Crystal, Symmetry, Theory, Result
Pt2As2O7, "Fd-3m, #227", r2SCAN with spin–orbit coupling, spin-orbit split-off energy 0.35 eV; valence-band spin-splitting energy 0.00 meV; valence-band spin-splitting strength αv 0.00 eV Å; spin-orbit-induced spin splitting in the conduction band 0.00 meV; conduction band spin splitting parameter αc 0.00 eV Å
ordered ZnSe0.5S0.5, "P-4m2, #115", r2SCAN with spin–orbit coupling, spin-orbit split-off energy 0.23 eV; valence-band spin-splitting energy 0.00 meV; spin-orbit-induced spin splitting in the conduction band 0.00 meV
Cs2KNbTe4, "I-42m, #121", r2SCAN with spin–orbit coupling, spin-orbit split-off energy 0.40 eV; valence-band spin-splitting energy 0.00 meV; valence-band spin-splitting strength αv 0.10 eV Å; spin-orbit-induced spin splitting in the conduction band 0.00 meV; conduction band spin splitting parameter αc 0.06 eV Å
Cd3BeTe4, "P-43m, #215", r2SCAN with spin–orbit coupling, spin-orbit split-off energy 0.83 eV; valence-band spin-splitting energy 0.00 meV; spin-orbit-induced spin splitting in the conduction band 0.00 meV
CaGeF, "R-3m, #166", r2SCAN with spin–orbit coupling, spin-orbit split-off energy 0.22 eV; valence-band spin-splitting energy 0.00 meV; valence-band spin-splitting strength αv 0.00 eV Å; spin-orbit-induced spin splitting in the conduction band 0.00 meV; conduction band spin splitting parameter αc 0.00 eV Å
Na8TiP4, "Fd-3m, #227", r2SCAN with spin–orbit coupling, spin-orbit split-off energy 0.023 eV; valence-band spin-splitting energy 0.00 meV; valence-band spin-splitting strength αv 0.00 eV Å; spin-orbit-induced spin splitting in the conduction band 0.00 meV; conduction band spin splitting parameter αc 0.00 eV Å
CaAcBiTe, "R3m, #160", r2SCAN with spin–orbit coupling, spin-orbit split-off energy 1.60 eV; valence-band spin-splitting energy 0.00 meV; spin-orbit-induced spin splitting in the conduction band 22 meV; conduction band spin splitting parameter αc 0.63 eV Å
KSr2LaSe4, "P2/m, #10", r2SCAN with spin–orbit coupling, spin-orbit split-off energy 0.33 eV; valence-band spin-splitting energy 0.00 meV; valence-band spin-splitting strength αv 0.00 eV Å; spin-orbit-induced spin splitting in the conduction band 0.00 meV; conduction band spin splitting parameter αc 0.00 eV Å
AgScTe2, "P-4m2, #115", r2SCAN with spin–orbit coupling, spin-orbit split-off energy 0.41 eV; valence-band spin-splitting energy 13 meV; valence-band spin-splitting strength αv 0.31 eV Å; spin-orbit-induced spin splitting in the conduction band 5 meV; conduction band spin splitting parameter αc 0.14 eV Å
TlAg3ZrTe4, "P-43m, #215", r2SCAN with spin–orbit coupling, spin-orbit split-off energy 0.24 eV; valence-band spin-splitting energy 4 meV; spin-orbit-induced spin splitting in the conduction band 86 meV; conduction band spin splitting parameter αc 0.56 eV Å
LiLa3SnS7, "P63, #173", r2SCAN with spin–orbit coupling, spin-orbit split-off energy 0.14 eV; valence-band spin-splitting energy 0.00 meV; valence-band spin-splitting strength αv 0.07 eV Å; spin-orbit-induced spin splitting in the conduction band 5 meV
MgInAlTe4, "I-4, #82", r2SCAN with spin–orbit coupling, spin-orbit split-off energy 0.77 eV; valence-band spin-splitting energy 0.00 meV; valence-band spin-splitting strength αv 0.15 eV Å; spin-orbit-induced spin splitting in the conduction band 0.00 meV; conduction band spin splitting parameter αc 0.12 eV Å
TaMnFeSi, "F-43m, #216", r2SCAN with spin–orbit coupling, spin-orbit split-off energy 0.053 eV; valence-band spin-splitting energy 0.00 meV; spin-orbit-induced spin splitting in the conduction band 0.00 meV; conduction band spin splitting parameter αc 0.06 eV Å
antifluorite magnesium silicide, -, r2SCAN with spin–orbit coupling, spin-orbit split-off energy 0.032 eV; valence-band spin-splitting energy 0.00 meV; valence-band spin-splitting strength αv 0.00 eV Å; spin-orbit-induced spin splitting in the conduction band 0.00 meV; conduction band spin splitting parameter αc 0.00 eV Å
ordered Ba0.8Ca0.2Se, "R-3m, #166", r2SCAN with spin–orbit coupling, spin-orbit split-off energy 0.40 eV; valence-band spin-splitting energy 0.00 meV; valence-band spin-splitting strength αv 0.00 eV Å; spin-orbit-induced spin splitting in the conduction band 0.00 meV; conduction band spin splitting parameter αc 0.00 eV Å
NaLiS, "Pnma, #62", r2SCAN with spin–orbit coupling, spin-orbit split-off energy 0.080 eV; valence-band spin-splitting energy 0.00 meV; valence-band spin-splitting strength αv 0.00 eV Å; spin-orbit-induced spin splitting in the conduction band 0.00 meV; conduction band spin splitting parameter αc 0.00 eV Å
defect chalcopyrite mercury thiogallate, -, r2SCAN with spin–orbit coupling, spin-orbit split-off energy 0.060 eV; valence-band spin-splitting energy 0.00 meV; valence-band spin-splitting strength αv 0.14 eV Å; spin-orbit-induced spin splitting in the conduction band 0.00 meV; conduction band spin splitting parameter αc 0.05 eV Å
ordered Ga0.875Al0.125P, "F-43m, #216", r2SCAN with spin–orbit coupling, spin-orbit split-off energy 0.079 eV; valence-band spin-splitting energy 0.00 meV; spin-orbit-induced spin splitting in the conduction band 0.00 meV
LiSc5S8, "F-43m, #216", r2SCAN with spin–orbit coupling, spin-orbit split-off energy 0.080 eV; valence-band spin-splitting energy 0.00 meV; spin-orbit-induced spin splitting in the conduction band 0.00 meV
magnesium indium telluride, "I-4, #82", r2SCAN with spin–orbit coupling, spin-orbit split-off energy 0.78 eV; valence-band spin-splitting energy 0.00 meV; valence-band spin-splitting strength αv 0.19 eV Å; spin-orbit-induced spin splitting in the conduction band 0.00 meV; conduction band spin splitting parameter αc 0.18 eV Å
wurtzite indium(III) phosphide, -, r2SCAN with spin–orbit coupling, spin-orbit split-off energy 0.093 eV; valence-band spin-splitting energy 0.00 meV; spin-orbit-induced spin splitting in the conduction band 0.00 meV; conduction band spin splitting parameter αc 0.06 eV Å
BaLaCuSe2S, "Cmcm, #63", r2SCAN with spin–orbit coupling, spin-orbit split-off energy 0.086 eV; valence-band spin-splitting energy 0.00 meV; valence-band spin-splitting strength αv 0.00 eV Å; spin-orbit-induced spin splitting in the conduction band 0.00 meV; conduction band spin splitting parameter αc 0.00 eV Å
Ag2MgSnTe4, I-42m, r2SCAN with spin–orbit coupling, spin-orbit split-off energy 0.60 eV; valence-band spin-splitting energy 0.00 meV; valence-band spin-splitting strength αv 0.20 eV Å; spin-orbit-induced spin splitting in the conduction band 0.00 meV; conduction band spin splitting parameter αc 0.08 eV Å
NaZn2GaS4, "I-42m, #121", r2SCAN with spin–orbit coupling, spin-orbit split-off energy 0.068 eV; valence-band spin-splitting energy 0.00 meV; valence-band spin-splitting strength αv 0.06 eV Å; spin-orbit-induced spin splitting in the conduction band 0.00 meV